Simulation summary

Formula  Space group  Case  Theory  Remark  Result
hexagonal lanthana  -  Hᵢ-Y_La complex, charge 0, spin 1/2, about Cs symmetry, nucleus: Y with 7 O at 2.24 to 2.74 Å, part of the defect, 4.8 Å from the atom with the most spin  DFT-HSE06  this charge is never the stable one; the isotropic part lacks core polarization  principal ⁸⁹Y hyperfine value (smallest in size) -2.93 MHz; principal ⁸⁹Y hyperfine value (middle in size) -2.94 MHz; principal ⁸⁹Y hyperfine value (largest in size) -4.17 MHz
clean Cu(111) surface  -  N atom (bonded to 2 C and Hf, and to Cu of the surface; one of 2 alike) of intact adsorbed Hf(NEtMe)4, coverage 0.67 per nm²  RPBE ΔSCF on r2SCAN+rVV10 geometries  not checked against measurements  core-level N 1s binding-energy shift (relative to N bonded to 2 C and Hf in gaseous Hf(NEtMe)4, after adding the adsorbate-free surface's work function) 0.06 eV
reactant complex for protolysis of Co(acac)2 by (CH₃)₂NNH₂ in the gas phase, releasing Hacac and leaving Co(CH₃N(CH₃)NH)(acac)  -  quartet; Hacac: acetylacetone (enol), acac: acetylacetonate  PBE0-D3(BJ)//ωB97X-D3(BJ)  not checked against measurements  enthalpy at 298 K relative to the separated reactants -48.9 kJ/mol
zinc blende gallium(III) phosphide  F-43m, No. 216  Si_Ga-O_P complex, charge 0, Cs symmetry, local vibrational mode: the 2nd highest of 6, an asymmetric P-Si-P stretch  DFT-r2SCAN  -  share of the mode's kinetic energy (on the defect's Si) 0.60; share of the mode's kinetic energy (on a P 2.27 Å from the defect's Si, the higher in share of 2 such) 0.18; share of the mode's kinetic energy (on a P 2.27 Å from the defect's Si, the lower in share of 2 such) 0.18; angle of the motion from a ⟨110⟩ direction (for the defect's Si) 0 degrees
non-crystalline InGaZnO₄  -  O atom (bonded to 3 Ga; 3.51 Å from the defect) at an O vacancy holding one H (charge -1; as H on metal; the missing O was bonded to 3 In; nearest metals In at 1.7 Å, In at 1.8 Å, In at 2.2 Å, Zn at 3.1 Å and In at 3.2 Å)  DFT-r2SCAN  not checked against measurements; a learned potential made the glass; it may ionize in a larger cell; metals trap two of the electrons, and in HSE06 such forms are almost never as stable as charge +1; without the cell's charged background, about 0.2 eV higher per unit of positive charge; with the core hole its sign may differ  initial-state O 1s binding-energy shift (relative to its element's mean in the defect-free film) 0.08 eV; initial-state O 1s binding-energy shift (relative to the same atom without the defect) 0.03 eV
gas-phase ligand-exchange reaction MoI₄ + Zn(C₂H₅)₂ → Mo(C₂H₅)I₃ + Zn(C₂H₅)I  -  -  PW6B95-D3(BJ)//ωB97X-D3(BJ)  not checked against measurements  activation enthalpy at 298 K (from separated reactants, triplet path) -24.6 kJ/mol
unsupported (100) nanosheet comprising 6 cationic layers of orthorhombic Pbcn-Hf₀.₅Zr₀.₅O₂  -  indexed on a 4.9 × 5.7 × 5.2 Å cell, Hf and Zr in alternate planes, with 1 × (O replaced by NH) on each face per 30 Å² cell  r2SCAN+rVV10  not checked against measurements; it may have no barrier to the lower form; only metastable  polar displacement of the cations relative to the anions in the film's middle (in-plane magnitude) 0.059 Å; polar displacement of the cations relative to the anions in the film's middle (out-of-plane magnitude) 0.000 Å
dissociation of Mo(N(CH₃)₂)4* into Mo(CH₃NCH₂)(N(CH₃)₂)3* and H* on Mo(110) with 14.3 preadsorbed Zn atoms per nm²  -  1.75 nm² cell  r2SCAN+rVV10//rev-vdW-DF2  the same calculation in rev-vdW-DF2 missed its lab check on clean surfaces' barriers; the barrier may be too high, as the path starts above the reactants' lowest state  activation barrier from the adsorbed reactant 1.05 eV; energy of the transition state relative to the gas-phase reactant -0.07 eV
cubic ordered Ga₀.₈₇₅Al₀.₁₂₅As  F-43m, No. 216  Se_As defect, an ordered alloy, on the 16e site with 1 Al + 3 Ga neighbours at a mean 2.45 Å  r2SCAN with HSE06 band edges + a hydrogenic model with r2SCAN's band mass  spin-orbit coupling matters here, and is left out; this method missed its lab check  transition level above valence band (+1/0) 1.48 eV; transition level below conduction band (+1/0) 0.01 eV
amorphous InGaZnO_x (In/Ga/Zn molar ratio 5/1/6)  -  O atom (bonded to 3 In and 1 Zn; 2.99 Å from the defect) at an O vacancy with one H 2.7 Å away (charge -1; as H on metal; the missing O was bonded to 1 In, 1 Ga and 1 Zn; the metals nearest to the vacant site are Ga at 1.6 Å, Zn at 1.7 Å, In at 2.3 Å, Zn at 3.2 Å and Zn at 3.7 Å)  DFT-r2SCAN  not checked against measurements; a learned potential made the glass; it may ionize in a larger cell; metals trap two of the electrons, and in HSE06 such forms are almost never as stable as charge +1; without the cell's charged background, about 0.2 eV higher per unit of positive charge; with the core hole its sign may differ  initial-state O 1s binding-energy shift (relative to its element's mean in the defect-free film) -0.55 eV; initial-state O 1s binding-energy shift (relative to the same atom without the defect) -0.10 eV
a-In-Zn-O (cation ratio In:Zn = 1:3)  -  O atom (bonded to 3 In; 2.98 Å from the defect) at interstitial H (charge +1; as a hydroxyl; nearest metals Zn at 2.4 Å, Zn at 2.5 Å, In at 2.6 Å, In at 2.7 Å and In at 2.7 Å)  DFT-r2SCAN  not checked against measurements; a learned potential made the glass; without the cell's charged background, about 0.2 eV higher per unit of positive charge; with the core hole its sign may differ  initial-state O 1s binding-energy shift (relative to its element's mean in the defect-free film) -0.38 eV; initial-state O 1s binding-energy shift (relative to the same atom without the defect) 0.14 eV
product adduct in the gas-phase ligand-exchange reaction of WO₂Cl₂ with In(CH₃)₃ to give WO₂(CH₃)Cl and In(CH₃)₂Cl  -  singlet  ωB97X-D3(BJ)  -  In-Cl distance (bond that the reaction forms) 2.56 Å; In-Cl Mayer bond order (bond that the reaction forms) 0.47
C  Fd-3m  Ag on C's site, charge -1, spin 1, about C3v symmetry, nucleus: C with 4 C at 1.47 to 1.56 Å, 2.64 Å from the atom with the most spin, mean of 3 alike  PBEsol on HSE06 geometries  -  isotropic ¹³C hyperfine coupling a -5.69 MHz; axial ¹³C hyperfine coupling b (A∥ = a + 2b) 0.45 MHz; net spin on the atom (in its Voronoi cell) 0.000 electrons
cubic gallium antimonide  F-43m, No. 216  in biaxial tension in (111), equal strains in the plane, free along its normal  DFT-r2SCAN  -  distance between the Ga-Sb neighbours that the load stretches most (at 22% biaxial strain) 3.114 Å; distance between the Ga-Sb neighbours that the load stretches most (at 24% biaxial strain) 3.161 Å; distance between the Ga-Sb neighbours that the load stretches most (at 26% biaxial strain) 3.207 Å
sinoite (disilicon dinitride oxide)  -  vanadium-on-Si substitution, net spin 2 μB at charge -1 and 3 μB at charge -2  DD-r2SCAN  such values missed their lab check  emission width at 0 K (hole capture at charge -2) 0.63 eV
the gas-phase dissociation W(CO)4(PMe3)⁺ → W(CO)4⁺ + PMe3  -  -  ωB97M-V//ωB97X-D3(BJ)  not checked against measurements; far from the other functionals  dissociation energy at 0 K 3.02 eV
cubic tungsten  Im-3m, No. 229  randomly placed Ag atoms on W sites, 6.0 per 100 lattice sites  LDA on PBEsol geometries  -  density of states at the Fermi level 0.49 states/(eV atom)
the reaction SiH3N(CH3)2* → SiH2N(CH3)2* + H* on Si-terminated tetragonal MoSi2(112) precovered with 16.9 Si per nm²  -  1.24 nm² cell  harmonic transition-state theory on RPBE//rev-vdW-DF2  the surface itself rearranges; the layer has a lower arrangement that the search missed; the layer rearranges into a lower form than its reference; may be too fast, as any rise to the separated fragments isn't counted  log10 of the forward rate constant in s⁻¹ (200 °C) 0.2; log10 of the forward rate constant in s⁻¹ (300 °C) 2.2; log10 of the forward rate constant in s⁻¹ (400 °C) 3.7
wurtzite gallium(III) nitride  -  Wᵢ defect, charge +2, spin 1, about Cs symmetry, nucleus: Ga with 4 N at 1.90 to 2.00 Å, 2.84 Å from the atom with the most spin, mean of 2 alike  DFT-HSE06  the isotropic part lacks core polarization  isotropic ⁶⁹Ga hyperfine coupling a 29.8 MHz; axial ⁶⁹Ga hyperfine coupling b (A∥ = a + 2b) 1.95 MHz
4H-silicon carbide  -  B_C-Al_Si complex, 4H polytype, charge +4, C3v symmetry, local vibrational mode: the 2nd highest of 2, mostly of atoms other than the defect's B, in a phonon gap  HSE06 at r2SCAN's lattice  its lab check passed, but had no case like this  harmonic wavenumber 679 cm-1
monoclinic (P21/c) HfO2 with La on 6.25% of the cation sites and V on 6.25% of the cation sites  -  stress-free, one quasi-random Hf28La2V2O64 cell  DFT-HSE06  -  mean static permittivity (at fixed strain) 20.6; lowest principal static permittivity (at fixed strain) 15.5; middle principal static permittivity (at fixed strain) 21.5; highest principal static permittivity (at fixed strain) 24.8
GaSb (F-43m) with Si on 1.56% of the Ga sites (2.7×10²⁰ cm⁻³)  -  periodic array of neutral dopants, at the undoped r2SCAN+rVV10 lattice, no spin-orbit coupling  LAK on r2SCAN geometries  not checked against measurements  energy of the conduction valley at L relative to the band edge (undoped host) 0.129 eV; change on doping in the energy of the conduction valley at L relative to the band edge 0.073 eV; energy of the conduction valley at 0.81 of the way from Γ to X relative to the band edge (undoped host) 0.464 eV; change on doping in the energy of the conduction valley at 0.81 of the way from Γ to X relative to the band edge 0.054 eV
In interstitial near the amorphous Al₂O₃/amorphous InGaZn₄O₇ interface  -  0.7 Å into the amorphous InGaZn4O7 from interface 2, bonded to 5 O at charge +3, bonded to 5 O at charge +1  TASK  one site in one model; one charge is only metastable; the glass itself may hold the carrier; includes a wider rearrangement of the stack; the defect moves or rebonds away from this site; not converged with the cell's size; the same calculation in HSE06 missed its lab check  transition level above valence band of amorphous InGaZn4O7 (+3/+2) 2.32 eV
a-In-Ga-O (cation ratio In:Ga = 1:2)  -  O atom (bonded to 3 Ga; 3.52 Å from the defect) at an O vacancy holding one H (charge +1; as H on metal; the missing O was bonded to 1 In and 3 Ga; nearest metals Ga at 1.9 Å, Ga at 1.9 Å, Ga at 2.2 Å, In at 2.3 Å and Ga at 3.4 Å)  DFT-r2SCAN  such values missed their lab check; a learned potential made the glass; the sign means little, as η is near 1  quadrupole coupling C_Q of ¹⁷O -3.35 MHz; field-gradient asymmetry η 0.92
aqueous Si(GeH₃)₃-OH + HF + H₃O⁺ reaction (Si–O cleavage, SiGe cluster model)  -  3 further explicit waters, etchant at 1 mol/L, its parts already together, associative path  PBE0-D3(BJ)/SMD//B3LYP-D4  this method missed its lab check; the change with temperature is unreliable; rough, as its top isn't a saddle  log10 of the Eyring rate per bond in s⁻¹ (80 °C, 1 mol/L of preassociated etchant) 4.0
reaction Ru(C6H6)(chd)* → Ru(cyclo[CCHCHCHCHCH])(chd)* + H* on Al-terminated RuAl(100) precovered with 1.9 CH3CH(CH2)CH3 per nm²  -  1.61 nm² cell, chd: 1,3-cyclohexadiene  rev-vdW-DF2  the barrier may be too low, as DFT didn't follow the whole path  C-H distance in the transition state (breaking bond) 1.54 Å; magnitude of the transition state's imaginary frequency (rigid slab) 749 cm-1; net Bader charge on the adsorbate in the transition state -1.50 e; zero-point correction to the forward barrier -0.11 eV
Li and Sc co-doped wurtzite ZnO (16.7% and 16.7% of cation sites, respectively)  -  stress-free, one quasi-random Zn32Li8Sc8O48 cell, uniform polarization reversal through the layered hexagonal structure  r2SCAN+rVV10  -  volume per cation site (at the transition state) 22.74 Å³; c/a ratio (at the transition state) 1.293; calculated band gap (at the transition state) 1.58 eV
initially bare Ru(10-10), after adsorbing 26.2 F per nm²  -  reaction 1/2 F2(g) → F(surface), 0.92 nm² cell  rev-vdW-DF2//r2SCAN+rVV10  r2SCAN+rVV10 missed its lab check; a rebuilt layer, which a real surface needn't reach; its electronic state is in doubt; r2SCAN+rVV10's magnetism here may be an artefact  mean reaction energy (from zero up to this coverage) -2.42 eV; mean reaction energy (from 17.4 per nm² up to this coverage) -1.76 eV
HCOOH* dissociation to COOH* + H* on CO/Ir(211) with 9.1 CO species/nm²  -  1.09 nm² cell  harmonic transition-state theory on RPBE//rev-vdW-DF2  -  log10 of the backward rate constant in s⁻¹ (300 °C, per site at unit coverages) 3.4
amorphous InGaZnO_x (In/Ga/Zn molar ratio 1/4/1)  -  O atom (bonded to 2 Ga and 1 Zn; 3.07 Å from the defect) at an O vacancy (charge 0; the missing O was bonded to 3 Ga; nearest metals Ga at 2.2 Å, Ga at 2.3 Å, Ga at 2.3 Å, Zn at 2.8 Å and Ga at 3.1 Å)  LAK on r2SCAN geometries  such values missed their lab check; a learned potential made the glass; includes a lasting rearrangement of the glass  quadrupole coupling C_Q of ¹⁷O 4.53 MHz
cubic ordered Ga₀.₂₅Al₀.₇₅P  P-43m, No. 215  Si_Al defect, an ordered alloy, with the pure elements as reservoirs  DFT-HSE06  not checked against measurements  formation energy with Fermi level in mid gap 1.06 eV; most stable charge with Fermi level in mid gap 1 e; formation energy with Fermi level at valence band top (charge +1) -0.09 eV
reaction of Si(NHSiH₃)(NH₂)₂-NH₂ (Si3N4 cluster model) with two HF in water to break the Si–N bond  -  3 further explicit waters, etchant at 1 mol/L, its parts already together, associative path  r2SCAN-D4/SMD//B3LYP-D4  this method missed its lab check  Gibbs energy of the reactant complex relative to the separated reactants (25 °C) -19.6 kJ/mol; Gibbs energy of the first transition state relative to the separated reactants (Si-F forms, 25 °C) -0.3 kJ/mol; Gibbs energy of the first intermediate relative to the separated reactants (adduct, 25 °C) -60.1 kJ/mol; Gibbs energy of the second intermediate relative to the separated reactants (adduct, 25 °C) -60.4 kJ/mol; Gibbs energy of the second transition state relative to the separated reactants (2 H transfers, 25 °C) -59.4 kJ/mol; Gibbs energy of the third intermediate relative to the separated reactants (adduct, 25 °C) -83.5 kJ/mol